{"formula": "Mg4NiIn", "sg": "P4/mmm", "xc": "DFT-r2SCAN", "magnetization M [Bohr magnetons per atom]": 0.00}
{"formula": "Al4Cr2O9", "sg": "P-3c1", "xc": "r2SCAN+U", "magnetization M [Bohr magnetons per atom]": 0.00}
{"formula": "ZnInAlS4", "sg": "I-4", "xc": "r2SCAN+rVV10", "magnetization M [Bohr magnetons per atom]": 0.00}
{"formula": "KMgBO3", "sg": "P213", "xc": "DFT-HSE06", "magnetization M [Bohr magnetons per atom]": 0.00}
{"formula": "Gd3AlO6", "sg": "Cmc21", "xc": "DFT-r2SCAN", "remark": "the magnetic order is undecided", "magnetization M [Bohr magnetons per atom]": 0.70}
{"formula": "Li2Ni3F8", "sg": "P4332", "xc": "r2SCAN+U", "remark": "the magnetic order is undecided", "magnetization M [Bohr magnetons per atom]": 0.46}
{"formula": "KAg3TeSe", "sg": "P-1", "xc": "r2SCAN+rVV10", "magnetization M [Bohr magnetons per atom]": 0.00}
{"formula": "In2Te3", "sg": "Imm2", "xc": "r2SCAN+rVV10", "magnetization M [Bohr magnetons per atom]": 0.00}
{"formula": "DyBrF2", "sg": "R-3m", "xc": "HSE06+D3", "remark": "4f moments left out", "magnetization M [Bohr magnetons per atom]": 0.00}
{"formula": "TiTaB4", "sg": "P6/mmm", "xc": "DFT-r2SCAN", "magnetization M [Bohr magnetons per atom]": 0.00}
{"formula": "columbite nickel niobate", "xc": "r2SCAN+U", "remark": "the magnetic order is undecided", "magnetization M [Bohr magnetons per atom]": 0.22}
{"formula": "SrCu4P3", "sg": "P4/mmm", "xc": "DFT-r2SCAN", "magnetization M [Bohr magnetons per atom]": 0.00}
{"formula": "VWB2", "sg": "Amm2", "xc": "DFT-r2SCAN", "magnetization M [Bohr magnetons per atom]": 0.00}
{"formula": "Sc12Ni6Al", "sg": "Im-3", "xc": "DFT-r2SCAN", "remark": "the magnetic order is undecided", "magnetization M [Bohr magnetons per atom]": 0.11}
{"formula": "TaSe4", "sg": "P4/mcc", "xc": "r2SCAN+rVV10", "magnetization M [Bohr magnetons per atom]": 0.00}
{"formula": "Bi4Se5S", "sg": "C2/m", "xc": "r2SCAN+rVV10", "magnetization M [Bohr magnetons per atom]": 0.00}
{"formula": "ScMg8", "sg": "I4/mmm", "xc": "DFT-r2SCAN", "magnetization M [Bohr magnetons per atom]": 0.00}
{"formula": "U3O7F", "sg": "Amm2", "xc": "r2SCAN+U", "magnetization M [Bohr magnetons per atom]": 0.00}
{"formula": "NbRhP", "sg": "Pnma", "xc": "r2SCAN+rVV10", "magnetization M [Bohr magnetons per atom]": 0.00}
{"formula": "AgCuMgSiTe4", "sg": "I-4", "xc": "r2SCAN+rVV10", "magnetization M [Bohr magnetons per atom]": 0.00}
{"formula": "Li2Ni2C", "sg": "P4/mmm", "xc": "DFT-r2SCAN", "magnetization M [Bohr magnetons per atom]": 0.16}
{"formula": "rorisite (calcium fluorochloride)", "sg": "P4/nmm", "xc": "DFT-r2SCAN", "magnetization M [Bohr magnetons per atom]": 0.00}
{"formula": "Ho6BeS5", "sg": "C2/m", "xc": "DFT-r2SCAN", "remark": "4f moments left out", "magnetization M [Bohr magnetons per atom]": 0.00}
{"formula": "CuInF6", "sg": "R-3", "xc": "r2SCAN+U", "magnetization M [Bohr magnetons per atom]": 0.00}